[MACE-MPA-0 (machine-learned potential)] ScTi6Nb (P-6m2, no. 187) (remark: without LO-TO splitting): top optical phonon = 210 cm⁻¹
[TPSS] CoFe (P21/m, no. 11): calculated band gap = 0.00 eV [experimental value: CoFe (phase not stated): band gap 0 eV (metallic, no gap)]
[LDA] Ta2VN3 (P-6, no. 174), -1.5% biaxial strain in the (0001) plane: lattice constant a = 4.981 Å, lattice constant c = 2.821 Å, density = 12.46 g/cm³, mean distance to the nearest neighbour = 2.021 Å, shortest distance from V to its first shell of neighbours = 2.045 Å, longest distance from V to its first shell of neighbours = 2.045 Å
[r2SCAN] Nb2N (P-31m), on the lattice of V2N: density of states within about 0.2 eV of the Fermi level = 0.275 states/eV per atom
[r2SCAN] Pb2SbVO6 (Amm2, no. 38): energy of formation = -1.72 eV per atom
[r2SCAN] potassium metaantimonate (KSbO3) (R-3, no. 148): calculated smallest direct gap = 3.295 eV
[PBE] α-NaAlO2 (R-3m), +1.2% biaxial strain in the (0001) plane: lattice constant a = 2.935 Å, lattice constant c = 16.02 Å, density = 3.417 g/cm³, mean distance to the nearest neighbour = 2.071 Å, shortest distance from O to its first shell of neighbours = 1.970 Å, longest distance from O to its first shell of neighbours = 1.970 Å [experimental value: NaAlO2 (α-NaFeO2 type, R-3m): a = 2.868, c = 15.88 Å (high-pressure form, synthesised at 110 kbar and 900 C), density 3.61 g/cm³ (high-pressure form, synthesised at 110 kbar and 900 C)]
[LAK] AgBSi (P63/mmc, no. 194): density of states within about 0.2 eV of the Fermi level = 0.135 states/eV per atom
[PBEsol] tungsten mononitride (WN) (P63mc, no. 186): density of states within about 0.2 eV of the Fermi level = 0.681 states/eV per atom, mean Fermi velocity = 3.961 10⁵ m/s
[optB88-vdW] WTi2 (I4/mmm, no. 139): density of states within about 0.2 eV of the Fermi level = 1.692 states/eV per atom, mean Fermi velocity = 2.779 10⁵ m/s
[PBE+D3(BJ)] WReS3Se (Cm, no. 8): calculated band gap = 0.00 eV
[AM05] MoNiCuAl (Pmmm, no. 47), -0.5% biaxial strain in the (001) plane: density of states within about 0.2 eV of the Fermi level = 1.031 states/eV per atom, mean Fermi velocity = 2.587 10⁵ m/s
[PET-MAD-S 1.6 (machine-learned potential)] V2Zr2C3N (R-3m): energy of formation = -0.87 eV per atom
[PBE] SrAl2SnO6 (R3, no. 146): volume = 11.1 Å³ per atom
[LDA+U] NaFeNb2O6 (P4/mmm): net moment = 0.38 μB per atom
[r2SCAN] Ti2SiGe (C2/m, no. 12): energy of formation = -0.50 eV per atom